Calculations on wurtzite Al0.67Sc0.33N with La on 8.33% of the cation sites ((0001) film at +1% biaxial strain, one quasi-random Al28Sc16La4N48 cell) with r²SCAN+rVV10 (remark: not checked against measurements) yield a longitudinal bulk acoustic wave velocity along the c axis, open circuit of 8.08 km/s.
Calculations on a Ga atom (bonded to 4 O; 3.12 Å from the defect) at interstitial H (charge +1; as a hydroxyl; nearest metals Ga at 2.4 Å, Zn at 2.5 Å, Zn at 2.5 Å, Zn at 2.6 Å and Zn at 2.8 Å) in amorphous Ga-Zn oxide (Ga:Zn = 1:2) with HSE06 on r²SCAN geometries (remark: such values missed their lab check; a learned potential made the glass; includes a lasting rearrangement of the glass) yield a ⁷¹Ga C_Q of 13.9 MHz.
Calculations on the P-B pair (PSi–BSi) in β-silicon nitride (charge 0, atom: N with 1 P at 1.63 Å, 1 Si at 1.76 Å and 1 B at 1.77 Å, 1.6 Å from the defect) with r²SCAN ΔSCF (remark: such values missed their lab check) yield a N 1s XPS chemical shift vs. the equivalent site in the defect-free crystal of 0.28 eV, a N 1s core-level shift with respect to the site-averaged pristine bulk value of 0.38 eV, a N 1s BE shift due to initial-state effects, relative to the same lattice site in the pristine bulk of 0.47 eV and a final-state contribution to the N 1s core-level shift relative to the same site in the perfect crystal of -0.19 eV.
Calculations on the gas-phase ion-pair dissociation e⁻ + MnCl(CO)4 → Mn(CO)4⁺ + Cl⁻ + e⁻ with r²SCAN-D4//ωB97X-D3(BJ) (remark: not checked against measurements; a ground state's spin is unsure) yield a thermodynamic threshold energy at 0 K of 8.15 eV.
Calculations on gaseous CdMe2 (name: dimethylcadmium) with CCSD(T)//ωB97X-D3(BJ) yield a vertical IP of 9.07 eV.
With HSE06 ΔSCF on r²SCAN+rVV10 geometries, we obtain for an O atom (in C2HF3O2; bonded to C, and to Si of the surface) of reacted CF3COOH (turned into C3H4F3O2 (with CH3 from the slab, on Si)) on α-cristobalite SiO2(101) with OSiMe3 and OH coverages of 2.4 and 2.4 nm⁻² (coverage 0.61 per nm²) (remark: not checked against measurements; one of several forms of this termination; other products may be lower) an O 1s binding energy minus that of O bonded to C in gaseous CF3COOH of -2.39 eV.
With harmonic transition-state theory on rev-vdW-DF2, we obtain for the reaction CH3CH2CH2CH* → CH3CH2CH2C* + H* on Mo(110) (remark: this method missed its lab check on barriers) a lg(k_fwd/s⁻¹) at 200 °C of 11.1, a lg(k_fwd/s⁻¹) at 300 °C of 11.6, a lg(k_fwd/s⁻¹) at 400 °C of 12.0 and a log10 of the reverse rate constant in s⁻¹ at 300 °C, per site at unit coverages of 4.9.
Calculations on an O atom (bonded to 1 In, 1 Ga and 1 Zn; 3.60 Å from the defect) at an O vacancy (charge +2; the missing O was bonded to 1 In, 2 Ga and 1 Zn; nearest metals Ga at 2.3 Å, In at 2.4 Å, Ga at 2.5 Å, Ga at 2.8 Å and Zn at 2.9 Å) in amorphous InGaZnO4 (a-InGaZnO4) with DFT-r2SCAN (remark: not checked against measurements; a learned potential made the glass; without the cell's charged background, about 0.2 eV higher per unit of positive charge; with the core hole its sign may differ) yield a ΔE_B(O 1s, initial state) with respect to the pristine-film O average of -0.16 eV and an initial-state O 1s core-level shift (CLS) from the same atom's binding energy in the pristine structure of 0.05 eV.
With DFT-r2SCAN, we obtain for vacancy-compensated Ba-doped Pca2₁ Hf0.5Zr0.5O2, Ba on 3.12% of cation sites and vacancies on 1.56% of O sites (stress-free, one quasi-random Zr16Hf15BaO63 cell) (remark: not checked against measurements) a tr(ε_∞)/3 of 4.85.
With DFT-r2SCAN, we obtain for hydrogen interstitial (H_i) in amorphous In-Ga oxide with In:Ga = 3:1 (charge -1, as a hydroxyl whose O is bonded to Ga at 1.85 Å, In at 2.27 Å, In at 2.40 Å, with the next O 1.99 Å from H) (remark: a learned potential made the glass; this method's wavenumbers just missed their lab check) a harmonic ν(O-H) of 3549 cm^-1, an O-H bond length of 0.977 angstrom and a Bader atomic charge of H of 0.62 e.
With PBEsol + Boltzmann transport with a constant relaxation time, we obtain for Sr2Pb3 (P4/mbm, #127) (r2SCAN structure) (remark: the same calculation in r2SCAN missed its lab check on Hall coefficients for a constant mean free path) an ordinary R_H (B ∥ a, B → 0, 295 K) of 0.375 ×10⁻¹⁰ m³/C, a low-field ordinary Hall coefficient R_H at 295 K for B ∥ c of 11.1 ×10⁻¹⁰ m³/C and an ordinary Hall effect (OHE) coefficient averaged over orientations at 295 K (weak field, negative for electrons) of 3.93 ×10⁻¹⁰ m³/C.
With HSE06 on r²SCAN geometries, we obtain for an O atom (bonded to 3 In and 1 Ga; 2.47 Å from the defect) at an O vacancy holding one H (charge -1; as H on metal; the missing O was bonded to 2 In and 1 Ga; nearest metals In at 1.4 Å, In at 1.9 Å, Ga at 2.2 Å, In at 3.4 Å and In at 3.4 Å) in amorphous In-Ga-O with In:Ga = 2:1 (remark: such values missed their lab check; a learned potential made the glass; metals trap two of the electrons, and in HSE06 such forms are almost never as stable as charge +1; the sign means little, as η is near 1) a nuclear quadrupole coupling constant C_Q of ¹⁷O of -1.65 MHz.
Calculations on the reaction Rh(C2H4)2(acac)(g) → Rh(s) + 7/2 C2H4(g) + 2 CO(g) + 1/2 H2(g) (acac: acetylacetonate) with CCSD(T) with measured sublimation enthalpies yield a ΔH(298 K) of reaction of 2.15 eV.
Calculations on silicon at the coincidence-lattice interface between the (001) faces of W and TiN (one solute atom per 0.80 nm², matched at 8:9 surface cells, rotated by 45°, TiN strained by -0.2% and -0.2%) with DFT-PBEsol (remark: the same calculation in r2SCAN missed its lab check; an idealized interface, with no sites tried inside the TiN) yield a ΔW_sep per solute atom (Rice-Wang), solute on the TiN fracture surface, negative for embrittlement of 2.37 eV.
With PBE0-D3(BJ)//ωB97X-D3(BJ), we obtain for the gas-phase dissociative electron attachment e⁻ + SiMeF3 → SiF3⁻ + CH3 (remark: not checked against measurements) a thermodynamic threshold energy at 0 K of 1.93 eV.
Calculations on gaseous RuOBr3⁺ (cation of: tribromooxoruthenium) with ωB97M-V//ωB97X-D3(BJ) yield a ground state multiplicity M of 3.
With ωB97M-V/SMD//B3LYP-D4 with 12 explicit outer waters and a learned potential's vibrations, we obtain for the aqueous conversion of [CeF4(H2O)4]⁻ (dodecahedral, doublet) to [CeF4(H2O)2]⁻ (octahedral, doublet) (balanced by liquid water) (remark: not checked against measurements; unsure by about 10 kJ/mol) a standard Gibbs energy difference (products − reactants) at 25 °C of 4.0 kJ/mol.
With PBE0-D3(BJ), we obtain for the gas-phase reaction GeCl3(O2CH) → GeCl3 + O2CH a shortest Ge-O bond to the ligand that leaves, measured in the reactant before dissociation of 1.795 angstrom, a longest Ge–O distance to the leaving group in the reactant of 2.874 angstrom, a total Wiberg-Mayer bond order to the leaving ligand of 0.71, an inverse compliance constant of the breaking bond of 309 N/m, an atoms-in-molecules (AIM) charge on the leaving ligand in the reactant of -0.63 e and a bond snapping energy (electronic, unrelaxed fragments) of 378 kJ/mol.
Calculations on the band of the P-H stretch of PH bonded to Ga, In and P (one mode per cell) at the reacting site before the step PH3(g) + H* → PH2* + H2(g) (at a surface P atom; with one H on each dimer) on H-covered In0.5Ga0.5P(001)-2×2 (1.3 nm² cell) with rev-vdW-DF2 yield an avg. bond length (stretching bonds) of 1.427 angstrom.
With DFT-HSE06, we obtain for La-substituted Al site in an a-Al2O3 layer stack contacted by TiN(001) electrodes (3.0 Å from the electrode's outer plane at interface 1, at a site bonded to 4 O, 8.6×10¹³ per cm²) (remark: one site in one model; includes a wider rearrangement of the stack; only its sign was checked against measurements) a change in n-type Schottky barrier height, ΔSBH_n (positive with rising EWF) of 0.11 eV.
With r²SCAN+rVV10, we obtain for the etch step *PtO + *O → PtO2(g) (the Pt is an adatom, and takes O from the terrace) on Pt(111) with its terrace covered by 3.7 O per nm² (1.07 nm² cell) (remark: its electronic state is in doubt) an atomic charge of the reacting O atom at the transition state from Bader analysis of -0.72 e.
With harmonic transition-state theory on optB88-vdW//rev-vdW-DF2, we obtain for the surface reaction CH3NCNCH2_ads → CH3NCN_ads + CH2_ads on CoSi2(111), Si termination (remark: the same calculation in rev-vdW-DF2 missed its lab check on barriers) a lg(k_fwd/s⁻¹) at 200 °C of 2.8, a lg(k_fwd/s⁻¹) at 300 °C of 4.6, a lg(k_fwd/s⁻¹) at 400 °C of 5.9 and a log10 of the reverse rate constant in s⁻¹ at 300 °C, per site at unit coverages of 2.7.
With rev-vdW-DF2, we obtain for C2H5 on Al/Sc-terminated Al3Sc(111) at an initial Al adatom coverage of 13.8 × 10¹⁴ cm⁻² (1.16 nm² cell) a nearest-neighbour C_ads–Al_surf distance of 2.04 angstrom, an internal C-H bond length of the adsorbate of 1.10 angstrom and a C-C bond length of the adsorbed species of 1.53 angstrom.
Calculations on a wurtzite-phase Al0.67Sc0.33N(0001) layer between two vanadium (001) contacts held at the same potential (8 cation planes thick, ordered alloy with zigzag chains of the rarer cation, bcc V strained to fit the film, single domain) with r²SCAN+rVV10 (remark: not checked against measurements; the electrode is strained by up to 5.4%; an interface reacted; a band edge is near the Fermi level in r2SCAN+rVV10, so carriers may spill into the film) yield a normalized out-of-plane polarization P/P_bulk in the middle of the film of 96 %.
With HSE06 ΔSCF on r²SCAN+rVV10 geometries, we obtain for an O atom (bonded to C, and to Hf of the surface; accepting an H bond from O) of intact adsorbed acetylacetone (enol) on hydroxylated monoclinic HfO2(-111), with 2.3 terminal OH and 2.3 bridging OH per nm² (coverage 0.76 per nm²) (remark: not checked against measurements; at best metastable, as a reacted form is lower; a bond of the surface opens) an O 1s binding energy shift relative to O bonded to C in gas-phase acetylacetone of -1.11 eV.
Calculations on a •N=Si2 center near the interface of Si4O5N2 on Si(001) (3.7 Å into the amorphous Si4O5N2 from interface 2, total charge 0, reaction: N• + H2 → N-H + H) with HISS (remark: one path at one site in one model; not checked against measurements) yield an energy change from the isolated neutral dangling bond and gaseous H2 to the final state of -0.58 eV and a ΔE(∞), reactants and products each at infinite separation of -0.67 eV.
With DFT-r2SCAN, we obtain for an In atom (neighbours O at 2.11, 2.16, 2.26, 2.30 and 2.38 Å; H at 1.86 Å; nearest metal Zn at 3.18 Å; 1.86 Å from the defect) at an O vacancy holding one H (charge +1; as H on metal; the missing O was bonded to 4 In; nearest metals In at 2.1 Å, In at 2.2 Å, In at 2.8 Å, Zn at 3.2 Å and In at 3.2 Å) in amorphous In-Zn-O with In:Zn = 1:1 (remark: not checked against measurements; a learned potential made the glass; includes a lasting rearrangement of the glass; without the cell's charged background, about 0.2 eV higher per unit of positive charge; with the core hole its sign may differ) a ΔE_B(In 1s, initial state) with respect to the pristine-film In average of 0.06 eV and an initial-state In 1s core-level shift (CLS) from the same atom's binding energy in the pristine structure of -0.20 eV.
With r²SCAN+rVV10, we obtain for isolated Bi atom on a suspended pristine 1T-HfSe2 monolayer (where it lands) (remark: the spin state depends on the k-mesh) a Hirshfeld magnetic moment of Bi of 1.83 Bohr magnetons and a net spin moment of 3 Bohr magnetons.
Calculations on the aqueous cleavage of the Si-O bond of Si(OSi(OH)3)F2-OSi(OH)3 (a cluster model of SiO2) by HF with H3O⁺ (3 further explicit waters, etchant at 1 mol/L, its parts already together, associative path) with LC-ωPBE-D3(BJ)/SMD//B3LYP-D4 (remark: this method missed its lab check) yield a free energy of the pre-reaction complex with respect to the isolated reactants at 25 °C of 18.8 kJ/mol, a Gibbs free energy difference ΔG at 25 °C of transition state 1 (Si-F formation accompanied by H transfer) with respect to the sum of the isolated reactants of 52.1 kJ/mol, a G_rel of the 1st intermediate (adduct, T = 25 °C, referenced to separated reactants) of 26.3 kJ/mol, a relative Gibbs energy of the adduct INT2 (25 °C, separated reactants as zero) of 44.7 kJ/mol and a product-complex free energy at 25 °C, referenced to the free reactants of 31.1 kJ/mol.
With r²SCAN on r²SCAN+rVV10 geometries, we obtain for a surface Zr atom (bonded to 6 O, and to S of the adsorbate; 1.2 Å below the adsorbate-free surface's top heavy atom) beside reacted HexSH (split into C6H13S (on Zr) and H (on O)) on hydroxylated (-111) face of monoclinic-phase ZrO2 bearing 4.5 bridging OH groups per square nanometer (coverage 0.75 per nm²) (remark: other products may be lower) a ground-state QTAIM charge of Zr of 2.62 e and a q_Bader(Zr) with the core hole (hole charge included) of 2.60 e.
With r²SCAN+rVV10, we obtain for Sn(NMe2)4 adsorbed on Si(100)-(2×1), with one OH and one H on each dimer, and every OH on the same side of the row (coverage 0.85 per nm², intact) (remark: not checked against measurements; at best metastable, as a reacted form is lower in r2SCAN+rVV10) an adsorption energy, defined as E(adsorbate/surface) − E(surface) − E(free adsorbate) of -1.19 eV.
Calculations on S bound to the Ni vacancy in NiSi (nickel monosilicide) (Pnma, #62) (S next to 4 Si and 1 Ni) with DFT-r2SCAN (remark: rough, from a coarse k-mesh) yield a relaxation volume ΔV_rel of 10.7 Å3.